Relaxed structures from a DFT study of Si2Cl6 adsorbed on Co/Si-terminated CoSi(100) precovered with 0.6 iPr-dad per nm²

They can include metastable forms and reference structures, such as a clean host or a free molecule. Learned potentials proposed many of the starting structures, and made any amorphous part.

A slab (C8Cl6Co64H16N2Si66), relaxed in rev-vdW-DF2 with the first 64 atoms held:
162
Lattice="12.4992 0 0 0 12.4992 0 0 0 27.5" pbc="T T F"
Co 0 2.219 6
Co 6.25 2.219 6
Co 3.125 5.344 6
Co 9.374 5.344 6
Co 0 8.469 6
Co 6.25 8.469 6
Co 3.125 11.594 6
Co 9.374 11.594 6
Si 0.983 0 6.055
Si 7.232 0 6.055
Si 4.107 3.125 6.055
Si 10.357 3.125 6.055
Si 0.983 6.25 6.055
Si 7.232 6.25 6.055
Si 4.107 9.374 6.055
Si 10.357 9.374 6.055
Si 4.687 0.58 6.874
Si 10.937 0.58 6.874
Co 2.468 1.562 6.929
Co 8.718 1.562 6.929
Si 1.562 3.704 6.874
Si 7.812 3.704 6.874
Co 5.593 4.687 6.929
Co 11.842 4.687 6.929
Si 4.687 6.829 6.874
Si 10.937 6.829 6.874
Co 2.468 7.812 6.929
Co 8.718 7.812 6.929
Si 1.562 9.954 6.874
Si 7.812 9.954 6.874
Co 5.593 10.937 6.929
Co 11.842 10.937 6.929
Co 4.687 2.468 8.21
Co 10.937 2.468 8.21
Co 1.562 5.593 8.21
Co 7.812 5.593 8.21
Co 4.687 8.718 8.21
Co 10.937 8.718 8.21
Co 1.562 11.842 8.21
Co 7.812 11.842 8.21
Si 0.58 1.562 8.264
Si 6.829 1.562 8.264
Si 3.704 4.687 8.264
Si 9.954 4.687 8.264
Si 0.58 7.812 8.264
Si 6.829 7.812 8.264
Si 3.704 10.937 8.264
Si 9.954 10.937 8.264
Co 5.344 0 9.138
Co 11.594 0 9.138
Si 3.125 0.983 9.084
Si 9.374 0.983 9.084
Co 2.219 3.125 9.138
Co 8.469 3.125 9.138
Si 0 4.107 9.084
Si 6.25 4.107 9.084
Co 5.344 6.25 9.138
Co 11.594 6.25 9.138
Si 3.125 7.232 9.084
Si 9.374 7.232 9.084
Co 2.219 9.374 9.138
Co 8.469 9.374 9.138
Si 0 10.357 9.084
Si 6.25 10.357 9.084
Co 0.009 2.226 10.432
Co 6.257 2.215 10.43
Co 9.408 5.34 10.42
Co 3.142 5.351 10.428
Co 0.028 8.456 10.421
Co 6.272 8.476 10.414
Co 3.125 11.583 10.416
Co 9.38 11.579 10.429
Si 0.976 0.005 10.49
Si 7.229 0.001 10.49
Si 4.106 3.126 10.503
Si 10.36 3.121 10.5
Si 7.244 6.241 10.465
Si 0.996 6.257 10.505
Si 4.115 9.373 10.461
Si 10.371 9.37 10.477
Si 4.672 0.556 11.309
Si 10.934 0.563 11.305
Co 2.465 1.541 11.307
Co 8.726 1.522 11.32
Si 1.575 3.705 11.3
Si 7.822 3.673 11.298
Co 5.596 4.681 11.344
Co 11.86 4.683 11.347
Si 4.705 6.811 11.311
Si 10.978 6.821 11.308
Co 8.726 7.83 11.3
Si 1.566 9.947 11.32
Si 7.825 9.95 11.305
Co 5.596 10.936 11.326
Co 11.862 10.904 11.3
Co 2.477 7.833 11.354
Co 4.688 2.408 12.599
Co 10.962 2.468 12.625
Co 1.628 5.618 12.632
Co 7.861 5.591 12.56
Co 4.753 8.74 12.564
Co 10.981 8.725 12.59
Co 7.807 11.808 12.624
Co 1.594 11.874 12.621
Si 6.861 7.779 12.732
Si 3.686 10.9 12.702
Si 9.969 4.628 12.824
Si 9.937 10.889 12.802
Si 0.584 1.543 12.89
Si 6.831 1.48 12.851
Si 3.765 4.656 12.914
Si 0.612 7.794 12.889
Co 8.434 3.047 13.419
Co 2.209 3.083 13.402
Si 9.43 7.132 13.362
Si 3.249 7.199 13.439
Si 0.086 10.314 13.442
Co 11.548 12.415 13.412
Si 9.437 0.912 13.485
Si 6.332 4.022 13.453
Si 0.106 4.051 13.468
Co 5.399 6.182 13.497
Co 11.553 6.168 13.523
Si 6.314 10.248 13.464
Si 3.077 0.939 13.566
Co 2.285 9.331 13.596
Co 5.269 12.324 13.592
Co 8.433 9.217 13.714
N 4.136 0.485 15.056
C 4.559 11.657 15.348
H 4.418 2.505 15.417
N 2.746 9.784 15.462
Cl 6.006 6.688 15.631
Si 7.833 8.219 15.65
H 1.652 7.096 15.685
Cl 9.577 9.832 15.726
H 6.651 1.335 15.78
H 12.488 9.101 15.84
Cl 11.331 6.455 15.927
C 3.624 10.627 15.908
C 4.496 1.583 16.019
H 5.409 11.676 16.044
H 3.279 7.268 16.423
C 2.217 7.542 16.516
C 5.909 1.493 16.579
Cl 8.684 4.635 16.637
C 2.044 9.053 16.587
H 2.423 1.724 16.677
Si 9.317 6.608 16.701
C 0.587 9.488 16.677
H 0.497 10.584 16.697
H 3.778 10.602 17
C 3.429 1.615 17.111
H 6.151 2.444 17.077
Cl 6.841 9.224 17.243
H 6.02 0.692 17.326
H 1.832 7.104 17.45
H 2.542 9.384 17.515
H 0.144 9.086 17.601
H 3.452 0.693 17.716
H 3.609 2.466 17.784
Cl 9.682 7.085 18.677

A slab (C8Cl6Co64H16N2Si66), relaxed in rev-vdW-DF2 with the first 64 atoms held:
162
Lattice="12.4992 0 0 0 12.4992 0 0 0 32.5" pbc="T T F"
Co 0 2.219 6
Co 6.25 2.219 6
Co 3.125 5.344 6
Co 9.374 5.344 6
Co 0 8.469 6
Co 6.25 8.469 6
Co 3.125 11.594 6
Co 9.374 11.594 6
Si 0.983 0 6.055
Si 7.232 0 6.055
Si 4.107 3.125 6.055
Si 10.357 3.125 6.055
Si 0.983 6.25 6.055
Si 7.232 6.25 6.055
Si 4.107 9.374 6.055
Si 10.357 9.374 6.055
Si 4.687 0.58 6.874
Si 10.937 0.58 6.874
Co 2.468 1.562 6.929
Co 8.718 1.562 6.929
Si 1.562 3.704 6.874
Si 7.812 3.704 6.874
Co 5.593 4.687 6.929
Co 11.842 4.687 6.929
Si 4.687 6.829 6.874
Si 10.937 6.829 6.874
Co 2.468 7.812 6.929
Co 8.718 7.812 6.929
Si 1.562 9.954 6.874
Si 7.812 9.954 6.874
Co 5.593 10.937 6.929
Co 11.842 10.937 6.929
Co 4.687 2.468 8.21
Co 10.937 2.468 8.21
Co 1.562 5.593 8.21
Co 7.812 5.593 8.21
Co 4.687 8.718 8.21
Co 10.937 8.718 8.21
Co 1.562 11.842 8.21
Co 7.812 11.842 8.21
Si 0.58 1.562 8.264
Si 6.829 1.562 8.264
Si 3.704 4.687 8.264
Si 9.954 4.687 8.264
Si 0.58 7.812 8.264
Si 6.829 7.812 8.264
Si 3.704 10.937 8.264
Si 9.954 10.937 8.264
Co 5.344 0 9.139
Co 11.594 0 9.139
Si 3.125 0.983 9.084
Si 9.374 0.983 9.084
Co 2.219 3.125 9.139
Co 8.469 3.125 9.139
Si 0 4.107 9.084
Si 6.25 4.107 9.084
Co 5.344 6.25 9.139
Co 11.594 6.25 9.139
Si 3.125 7.232 9.084
Si 9.374 7.232 9.084
Co 2.219 9.374 9.139
Co 8.469 9.374 9.139
Si 0 10.357 9.084
Si 6.25 10.357 9.084
Co 0.012 2.219 10.416
Co 6.251 2.215 10.414
Co 9.38 5.326 10.429
Co 3.135 5.35 10.426
Co 0.01 8.461 10.425
Co 6.273 8.485 10.44
Co 3.133 11.583 10.418
Co 9.377 11.591 10.445
Si 0.984 0.001 10.486
Si 4.102 3.141 10.476
Si 10.353 3.117 10.491
Si 7.232 6.244 10.492
Si 0.981 6.252 10.495
Si 4.121 9.377 10.494
Si 10.357 9.365 10.498
Si 7.237 12.486 10.52
Si 4.674 0.586 11.29
Si 10.969 0.568 11.28
Co 2.474 1.549 11.295
Si 1.561 3.704 11.3
Si 7.818 3.685 11.321
Co 5.604 4.671 11.308
Co 11.854 4.657 11.313
Si 4.697 6.827 11.31
Si 10.937 6.809 11.3
Co 2.49 7.79 11.314
Co 8.738 7.774 11.304
Si 1.565 9.938 11.295
Si 7.842 9.96 11.312
Co 11.865 10.899 11.301
Co 8.744 1.52 11.374
Co 5.631 10.937 11.379
Co 4.691 2.516 12.587
Co 10.984 2.487 12.604
Co 1.605 5.62 12.612
Co 7.843 5.596 12.618
Co 4.74 8.746 12.622
Co 10.99 8.72 12.615
Co 1.609 11.869 12.599
Si 6.773 1.606 12.677
Si 3.703 10.932 12.741
Si 0.622 1.565 12.849
Si 9.948 4.623 12.832
Co 7.846 11.875 12.769
Si 3.731 4.691 12.85
Si 0.614 7.788 12.859
Si 6.878 7.779 12.867
Si 10.021 10.916 12.851
Co 2.206 3.098 13.411
Co 5.331 6.213 13.427
Co 11.569 6.18 13.404
Co 2.216 9.331 13.407
Co 8.492 9.312 13.389
Co 11.649 12.439 13.377
Co 5.305 0.001 13.474
Si 9.607 0.919 13.51
Si 3.187 0.981 13.462
Co 8.359 3.035 13.512
Si 0.093 4.07 13.471
Si 6.293 4.088 13.496
Si 3.217 7.208 13.48
Si 9.463 7.172 13.465
Si 6.358 10.21 13.522
Si 0.108 10.306 13.47
C 7.799 12.425 14.779
N 8.553 1.174 14.941
N 5.708 11.211 14.977
C 6.37 12.424 15.171
H 8.333 11.598 15.288
H 4.02 10.081 15.416
H 10.494 2.984 15.861
H 8.842 3.668 15.855
H 6.026 0.559 15.996
C 4.763 10.665 15.994
H 3.569 12.486 16.136
C 8.932 1.545 16.335
H 6.005 8.9 16.296
H 10.838 0.5 16.38
C 9.515 2.951 16.362
C 4.026 11.731 16.794
H 7.99 1.545 16.916
C 5.547 9.705 16.889
C 9.901 0.539 16.963
H 9.484 12.022 17.008
H 9.647 3.288 17.402
H 6.347 10.242 17.425
H 3.22 11.25 17.367
H 4.69 12.238 17.511
H 4.879 9.249 17.634
H 10.144 0.846 17.991
Cl 8.212 10.623 20.199
Cl 7.994 1.381 20.877
Cl 4.376 11.89 21.151
Si 7.902 11.999 21.688
Si 5.784 11.659 22.623
Cl 9.344 11.795 23.125
Cl 5.675 9.766 23.387
Cl 5.458 0.529 24.108

A slab (C8Cl6Co64H16N2Si66), relaxed in rev-vdW-DF2 with the first 64 atoms held:
162
Lattice="12.4992 0 0 0 12.4992 0 0 0 32.5" pbc="T T F"
Co 0 2.219 6
Co 6.25 2.219 6
Co 3.125 5.344 6
Co 9.374 5.344 6
Co 0 8.469 6
Co 6.25 8.469 6
Co 3.125 11.594 6
Co 9.374 11.594 6
Si 0.983 0 6.055
Si 7.232 0 6.055
Si 4.107 3.125 6.055
Si 10.357 3.125 6.055
Si 0.983 6.25 6.055
Si 7.232 6.25 6.055
Si 4.107 9.374 6.055
Si 10.357 9.374 6.055
Si 4.687 0.58 6.874
Si 10.937 0.58 6.874
Co 2.468 1.562 6.929
Co 8.718 1.562 6.929
Si 1.562 3.704 6.874
Si 7.812 3.704 6.874
Co 5.593 4.687 6.929
Co 11.842 4.687 6.929
Si 4.687 6.829 6.874
Si 10.937 6.829 6.874
Co 2.468 7.812 6.929
Co 8.718 7.812 6.929
Si 1.562 9.954 6.874
Si 7.812 9.954 6.874
Co 5.593 10.937 6.929
Co 11.842 10.937 6.929
Co 4.687 2.468 8.21
Co 10.937 2.468 8.21
Co 1.562 5.593 8.21
Co 7.812 5.593 8.21
Co 4.687 8.718 8.21
Co 10.937 8.718 8.21
Co 1.562 11.842 8.21
Co 7.812 11.842 8.21
Si 0.58 1.562 8.264
Si 6.829 1.562 8.264
Si 3.704 4.687 8.264
Si 9.954 4.687 8.264
Si 0.58 7.812 8.264
Si 6.829 7.812 8.264
Si 3.704 10.937 8.264
Si 9.954 10.937 8.264
Co 5.344 0 9.139
Co 11.594 0 9.139
Si 3.125 0.983 9.084
Si 9.374 0.983 9.084
Co 2.219 3.125 9.139
Co 8.469 3.125 9.139
Si 0 4.107 9.084
Si 6.25 4.107 9.084
Co 5.344 6.25 9.139
Co 11.594 6.25 9.139
Si 3.125 7.232 9.084
Si 9.374 7.232 9.084
Co 2.219 9.374 9.139
Co 8.469 9.374 9.139
Si 0 10.357 9.084
Si 6.25 10.357 9.084
Co 0.013 2.219 10.415
Co 6.252 2.215 10.414
Co 9.381 5.326 10.428
Co 3.135 5.351 10.426
Co 0.011 8.461 10.425
Co 6.273 8.485 10.44
Co 3.133 11.583 10.418
Co 9.377 11.591 10.445
Si 0.985 0 10.486
Si 4.101 3.142 10.477
Si 10.353 3.118 10.491
Si 7.232 6.244 10.493
Si 0.981 6.252 10.496
Si 4.121 9.378 10.496
Si 10.357 9.365 10.498
Si 7.236 12.485 10.52
Si 4.674 0.586 11.29
Si 10.97 0.569 11.278
Co 2.474 1.549 11.294
Si 1.562 3.704 11.3
Si 7.818 3.685 11.321
Co 5.605 4.671 11.309
Co 11.854 4.657 11.313
Si 4.697 6.827 11.309
Si 10.937 6.808 11.301
Co 2.49 7.791 11.314
Co 8.737 7.773 11.304
Si 1.565 9.938 11.296
Si 7.843 9.959 11.312
Co 11.865 10.899 11.301
Co 8.742 1.521 11.373
Co 5.631 10.937 11.38
Co 4.692 2.516 12.586
Co 10.984 2.487 12.603
Co 1.605 5.62 12.612
Co 7.843 5.592 12.618
Co 4.741 8.746 12.623
Co 10.991 8.72 12.615
Co 1.61 11.869 12.599
Si 6.771 1.607 12.675
Si 3.703 10.931 12.743
Si 0.621 1.566 12.847
Si 9.947 4.621 12.83
Co 7.847 11.876 12.77
Si 3.731 4.69 12.85
Si 0.613 7.787 12.859
Si 6.878 7.78 12.868
Si 10.022 10.916 12.852
Co 2.205 3.098 13.411
Co 5.331 6.213 13.427
Co 11.568 6.178 13.404
Co 2.216 9.331 13.407
Co 8.493 9.312 13.389
Co 11.648 12.44 13.376
Co 5.304 0.002 13.475
Si 9.607 0.918 13.505
Si 3.187 0.982 13.462
Co 8.356 3.03 13.519
Si 0.094 4.07 13.472
Si 6.292 4.09 13.5
Si 3.218 7.208 13.48
Si 9.463 7.172 13.465
Si 6.36 10.21 13.523
Si 0.108 10.307 13.47
C 7.799 12.431 14.777
N 8.55 1.183 14.935
N 5.71 11.211 14.978
C 6.37 12.425 15.172
H 8.337 11.608 15.287
H 4.038 10.06 15.417
H 10.524 2.961 15.837
H 8.885 3.677 15.837
H 6.024 0.558 15.999
C 4.767 10.661 15.995
H 3.54 12.462 16.11
C 8.937 1.555 16.327
C 9.547 2.95 16.344
H 6.042 8.924 16.329
H 10.806 0.449 16.355
C 4.006 11.722 16.778
H 7.994 1.578 16.907
C 5.556 9.723 16.908
C 9.887 0.533 16.959
H 9.438 12.032 17.04
H 3.204 11.232 17.349
H 9.69 3.291 17.38
H 6.332 10.28 17.459
H 4.653 12.248 17.499
H 4.881 9.256 17.642
H 10.167 0.858 17.972
Cl 7.715 12.111 20.462
Cl 3.928 10.596 20.851
Cl 5.735 1.589 22.291
Si 6.731 12.3 22.254
Cl 6.193 8.762 22.491
Si 5.194 10.548 22.462
Cl 8.08 12.226 23.79
Cl 4.121 10.768 24.19
